Computed values

Formula	Space group	Functional	Energy of mixing ΔE_mix (reference states: Nb₂GeSe and Ta₂GeSe, both in space group Imm2) [meV per atom]
Nb₃TaGe₂Se₂	#5	WC	4.582